First-principles data

Calculations on AgZn2InO4 (I-42m) with the study of doping limits (r²SCAN, against HSE06's band edges) yield an n-type doping limit (E_CBM − EF) of -0.21 eV and a p-type doping limit relative to the valence band maximum of 1.58 eV. Calculations on WO(P2O7) (C2/m) with r²SCAN+rVV10 yield a bulk modulus B of 65 GPa. Calculations on FeCo5 (P-62m, hexagonal) with DFT (r2SCAN) yield a mass density of 8.93 g/cm^3, an energy above the convex hull of competing phases of 131 meV per atom, an atomisation energy per atom of 4.66 eV atom⁻¹ and a D(EF) of 1.13 per eV per atom. With r²SCAN+rVV10, we obtain for the (0001) surface plane of Sn3Te4 (R-3m, rhombohedral) a WF of 4.99 eV. With NEVPT2, we obtain for MgCrO4 (C2/m, monoclinic) a Ni²⁺ ³A_2 → ³T_2 transition energy of 1.071 eV, a Ni²⁺ ³A_2 → ³T_1(F) transition energy of 1.81 eV and a Ni²⁺ ³A_2 → ³T_1(P) transition energy of 3.42 eV. With vdW-DF-cx, we obtain for Ba2PtZn (P63/mmc, hexagonal) a total magnetic moment per atom of 0.00 μB/atom. With r²SCAN+rVV10, we obtain for La10Sb3Te3 (P-62m, hexagonal) a formation enthalpy of -1.28 eV atom⁻¹. Calculations on triclinic CaGe2O5 with an optimally tuned hybrid with spin-orbit coupling yield a calculated bandgap of 5.67 eV. Calculations on LiMoSbO6 (Pna21, orthorhombic) with DFT (r2SCAN) yield a mass density of 4.76 g/cm^3, an energy above the convex hull of competing phases of 176 meV per atom and an atomisation energy per atom of 4.78 eV atom⁻¹. Calculations on the (2 1 0) surface plane of HfRhSi (Pnma, orthorhombic) with DFT (r2SCAN) yield a WF of 4.46 eV. Calculations on the (1 1 4) surface plane of Ce4Pd3Sb8 (P-4m2, tetragonal) with DFT (r2SCAN) yield a WF of 4.06 eV. Calculations on V8GaC4 (P63/mmc, hexagonal) with DFT-PBEsol yield an e-ph-limited resistivity at 300 K, minimised over current direction of 24.65 μΩ cm, a maximum-to-minimum directional resistivity ratio of 7.46, a resistivity due to phonon scattering at 77 K, calculated with Ziman's formula of 2.57 μΩ cm, a phonon-limited temperature coefficient of resistivity α (300 K) of 0.446 % per K, a τ_Drude(300 K) of 27.6 fs and a plasma frequency (PBEsol) of 2.26 eV. Calculations on the (1 0 1) surface plane of BaGaN (Cmcm, orthorhombic) with DFT (r2SCAN) yield a WF of 2.61 eV. Calculations on Mg4VO5 (I4/m, tetragonal) with r²SCAN+U yield a ΔG(*OH) of -0.84 eV, a η_OER of 1.97 V, a reaction free energy of the OH* → O* step of -0.03 eV and a distance of the descriptor ΔG(*O) − ΔG(*OH) from 1.6 eV of 1.63 eV. Calculations on Na2PtTe2 (Cmc21) with r²SCAN+rVV10 yield a bulk modulus B of 31 GPa. With DFT (r2SCAN), we obtain for Sc5TiN4 (C2/m, monoclinic) a modulus of elasticity in shear of 107 GPa and a Young modulus of 259 GPa. With hybrid DFT (HSE06), we obtain for LiGaSe2 (Pna21) a calculated bandgap of 3.21 eV. Experimentally, it has a band gap of 3.34 eV (single crystal, 298 K). With r²SCAN+rVV10, we obtain for K4SnCl6 (R-3c, rhombohedral) a total magnetic moment per atom of 0.00 μB/atom. With DFT (r2SCAN), we obtain for La5B4N9 (Pbcm, orthorhombic) a modulus of elasticity in shear of 68 GPa and a Young modulus of 173 GPa. With DFT (r2SCAN), we obtain for Er2OsAl4Si2 (I4/mmm, tetragonal) a formation enthalpy of -0.64 eV atom⁻¹. Calculations on Ti2Nb2C3N (R-3m, rhombohedral) with DFT (r2SCAN) yield a modulus of elasticity in shear of 203 GPa and a Young modulus of 495 GPa. Calculations on an isolated Zn solute atom in MnCoGe4 (I4/m, tetragonal) with DFT (r2SCAN) yield an enthalpy of dissolution per Zn atom of -0.29 eV, a heat of solution of zinc at its solubility limit of -0.27 eV and a lattice volume change per dissolved zinc atom of -1.2 Å^3. Calculations on kesterite Cu2ZnSnSe4 with the study of doping limits (r²SCAN, against HSE06's band edges) yield a p-type doping limit relative to the valence band maximum of 0.10 eV and an n-type doping limit (E_CBM − EF) of 0.172 eV. With DFT (r2SCAN), we obtain for a neutral missing In atom (VIn) in CuInSnS4 (I-4, tetragonal) a total magnetic moment difference (cell with one vacancy minus perfect cell) of 3 μ_B. With DFT (r2SCAN), we obtain for the (0 1 5) surface plane of Gd3Pt4Zn4 (Immm, orthorhombic) a WF of 3.76 eV. With hybrid DFT (HSE06), we obtain for Ra2HoSbO6 (Fm-3m, cubic) (remark: 4f levels left out) a calculated bandgap of 5.21 eV. Calculations on Zr2Co3Ni4 (Fmmm) with DFT (r2SCAN) yield a mass density of 8.55 g/cm^3, an energy above the convex hull of competing phases of 14 meV per atom, an atomisation energy per atom of 5.23 eV atom⁻¹ and a D(EF) of 0.61 per eV per atom. With DFT (r2SCAN), we obtain for the (100) surface of Ho6TlGa2 (Immm) a surface energy per unit area of 1.26 J m⁻². Calculations on the (111) surface of BaTeS3 (Pnma) with r²SCAN+rVV10 yield an ionization energy (IE) calculated with a semilocal XC functional of 5.89 eV and a semi-local DFT electron affinity (EA) of 3.76 eV. With hybrid DFT (HSE06), we obtain for NaScP2S6 (P-31c) a calculated bandgap of 3.50 eV. Calculations on Ba2As (I4/mmm, tetragonal) with DFT (r2SCAN) yield a mass density of 5.09 g/cm^3, an energy above the convex hull of competing phases of 73 meV per atom, an atomisation energy per atom of 3.36 eV atom⁻¹ and a D(EF) of 0.48 per eV per atom. With DFT (r2SCAN), we obtain for NaMgBO3 (C2/c, monoclinic) a formation enthalpy of -2.62 eV atom⁻¹.